Tm2Co7B3 (P6/mmm): theory against experiment

Lattice constant c
- calculated, DFT (PBE): 12.75 Å
- measured: 12.84 Å (298 K)
- measured: 12.85 Å (298 K)
- measured: 12.862 Å (298 K)

Lattice constant a
- calculated, DFT (PBE): 4.979 Å
- measured: 5.016 Å (298 K)